DFT results

Crystal & Space group & Theory & Result & measured \\
\hline
Ba2CaH6 & P-62m & r2SCAN & density 3.77 g/cm³; energy above competing phases 32 meV/atom; cohesive energy 2.86 eV/atom & - \\
1T-Te2Zr & P-3m1 & r2SCAN+rVV10 & density 6.20 g/cm³; energy above competing phases -72 meV/atom; cohesive energy 4.72 eV/atom; states at Fermi level 0.20 per eV per atom & density 6.38 g/cm³, cohesive energy 4.58 eV per atom (heats of formation) \\
magnesite (CMgO3) & R-3c & r2SCAN & density 3.02 g/cm³; energy above competing phases -150 meV/atom; cohesive energy 5.78 eV/atom & density 3.05 g/cm³, cohesive energy 2725 kJ/mol (standard enthalpy of atomization) \\
BNi2 & I4/mcm & r2SCAN & density 8.32 g/cm³; energy above competing phases -20 meV/atom; cohesive energy 5.45 eV/atom; states at Fermi level 0.57 per eV per atom & density 7.9 g/cm³ (298 K) \\